harmonic transition-state theory on r2SCAN+rVV10//rev-vdW-DF2 predicts that the reaction OH* → H* + O* on Si-terminated NiSi2(111) (remark: the same calculation in rev-vdW-DF2 missed its lab check on barriers) has a decadic logarithm of the forward rate coefficient in s⁻¹ at 200 °C of -3.7, a decadic logarithm of the forward rate coefficient in s⁻¹ at 300 °C of -0.9, a decadic logarithm of the forward rate coefficient in s⁻¹ at 400 °C of 1.1 and a log10(k_rev/s⁻¹) at 300 °C, per site at unit coverages of 6.1.

r2SCAN+rVV10 predicts that a C atom (bonded to 3 H and O; one of 4 alike) of intact adsorbed Hf(OMe)4 on amorphous SiO2 surface with OH at an areal density of 4.1 nm⁻² (coverage 0.69 per nm²) (remark: one small patch, and a learned potential made the glass; the surface is metastable, as it has a lower form) has a C–H bond length of 1.09 Å, a C–O bond length of 1.41 Å and a perpendicular height above the outermost heavy atom of the adsorbate-free substrate of 1.7 Å.

ωB97M-V//ωB97X-D3(BJ) gives IrO2Br2⁻(g) → IrOBr2⁻(g) + O(g) (remark: not checked against measurements; unsure, as CCSD(T) disagrees) a dissociation energy D_0 of 4.28 eV.

LAK + Boltzmann transport with a constant mean free path predicts that PbCdNa2 (F-43m, No. 216) (r2SCAN structure) (remark: the same calculation in r2SCAN missed its lab check) has a single-band carrier concentration at 295 K from the absolute value of the mean RH of 0.236 ×10²² cm⁻³ and a Hall mobility μH at 295 K per nanometer of mean free path of 4.03 cm2/V·s.

r2SCAN+rVV10 gives polar orthorhombic (Pca21) Hf0.5Zr0.5O2 with In on 6.25% of the cation sites and Ta on 6.25% of the cation sites (stress-free, one quasi-random Hf14Zr14In2Ta2O64 cell, single domain, axis 1 the long one and 3 along the polarization as counted from fluorite) an electronic (clamped-ion) part of the piezoelectric coefficient e33 of 0.63 C/m², an ionic contribution to the piezoelectric coefficient e33 of -2.18 C/m² and a C33 (clamped-ion) of 437 GPa.

PBE0-D3(BJ)//ωB97X-D3(BJ) predicts that the gas-phase dissociative electron attachment e⁻ + In(tBu)2 → In(tBu) + tBu⁻ (remark: not checked against measurements) has a thermochemical threshold at 0 K of 0.89 eV.

ωB97M-V//ωB97X-D3(BJ) predicts that WF5⁺ → WF4⁺ + F (gas phase) (remark: not checked against measurements) has a dissociation energy D_0 of 4.47 eV.

PBEsol gives a F_i center in bcc W (in the lowest form on its migration path) (remark: this method missed its lab check) a defect relaxation volume of 10.9 Å^3.